Q: What does r²SCAN+rVV10 give for the reaction Sn-O + H2 → Sn-H + H-O of one molecule with one Sn-O bond in amorphous ZnSnO3 (at one 2.09 Å bond picked as typical, with the attacked Sn bonded to 6 O, and the leaving O to 2 Sn and 1 Zn at angles of 98° and 108° to the bond, in the product) (remark: a learned potential made the glass; other bonds change too; reducing the cations instead may be far more favourable)?
A: The Bader charge of the attacked Sn is 2.30 e, the Bader charge of the leaving O is -1.31 e, the Bader charge of the molecule's attacking H is -0.30 e and the Bader charge of the transferred H is 0.58 e.

Q: What does rev-vdW-DF2//r²SCAN+rVV10 give for a neutral Ga atom on Si's site in clean silicon (001) 2×1 surface under an equibiaxial in-plane strain of −1.5% (lateral cell area of 2.29 nm²) (remark: r2SCAN+rVV10 missed its lab check; includes a rearrangement of the surface; may include the trapping of the dopant's carrier)?
A: The segregation energy from the ninth atomic layer to the second atomic layer (negative if favourable) is -0.42 eV.

Q: What does HSE06 give for Mn_Ti in anatase TiO2 (space group I41/amd, no. 141) (charge +1, spin 2, about Cs symmetry, nucleus: O with 1 Mn at 1.90 Å and 2 Ti at 1.94 to 1.99 Å, 1.9 Å from the atom with the most spin) (remark: a lower, rearranged state exists; a state with opposed spins is lower; the ground state is unsure)?
A: The isotropic ¹⁷O hyperfine coupling a is -0.02 MHz, the axial ¹⁷O hyperfine coupling b (A∥ = a + 2b) is -2.57 MHz, the quadrupole coupling eQVzz/h of ¹⁷O is 3.17 MHz, the field-gradient asymmetry η is 0.74, the net spin on the atom (in its Voronoi cell) is 0.015 electrons and the net p spin on the atom (in its PAW sphere) is 0.006 electrons.

Task: estimate the r²SCAN+rVV10 result for a short-circuited capacitor of tetragonal P4mm PbZr0.5Ti0.5O3(001) with O-terminated IrO2(101) electrodes (11 cation planes thick, ending in (Zr,Ti)O2, ordered alloy, rutile IrO2 strained to fit the film, abrupt single-domain model) (remark: the same calculation in HSE06 missed its lab check; the electrode is strained by up to 5.9%; an electrode reconstructed).
Answer: electron barrier (interface that the polarization points away from) 2.01 eV, electron barrier (interface that the polarization points toward) 0.86 eV, hole barrier (interface that the polarization points away from) 0.80 eV and hole barrier (interface that the polarization points toward) 1.94 eV

Task: estimate the PBEsol on rescaled r²SCAN geometries result for Cl at a vacancy trap site in V (space group Im-3m, no. 229) (Cl adjacent to 10 V) (remark: not checked against measurements; run without spin, though r2SCAN would give the crystal moments).
Answer: binding energy of interstitial Cl to the vacancy (positive if they attract, without zero-point energy) 2.53 eV and binding energy of interstitial Cl to the vacancy (positive if they attract, with zero-point energy from r2SCAN) 2.57 eV

Q: What does r²SCAN+rVV10 give for c-CeO2(100) (fluorite, Fm-3m, free-standing slab, 6 cation layers) (1 substitutional (NH)_O per 29 Å² of each surface) (remark: not checked against measurements)?
A: The mean bond length in cation layer 1 (counted from the surface, mean of both faces) is 2.278 Å, the mean bond length in cation layer 2 (counted from the surface, mean of both faces) is 2.342 Å and the mean bond length in cation layer 3 (counted from the surface, mean of both faces) is 2.347 Å.

Q: What does r²SCAN+rVV10//rev-vdW-DF2 give for HCO on O/Ru(0001) at an O precoverage of 11.8 atoms/nm² (lateral cell area: 1.02 nm²) (remark: the same calculation in rev-vdW-DF2 missed its lab check on clean surfaces; an adsorbed state may be short-lived)?
A: The change in adsorption energy from the clean surface (positive if weaker) is 0.76 eV.

Task: estimate the HISS result for Ag_Zr in monoclinic ZrO2 (spin state with total moment 1 μB for defect charge -2 and 0 μB for defect charge -3) (remark: the host also self-traps holes; such values missed their lab check).
Answer: emission width at 0 K (hole capture at charge -3) 0.45 eV